Computed values

GeC3 (space group P-4m2) | MACE-MPA-0 (machine-learned potential) (remark: doubtful: the cell and its end members may not have kept one structure) | ΔE_mix vs. Fd-3m Ge and Fd-3m C: 708.3 meV per atom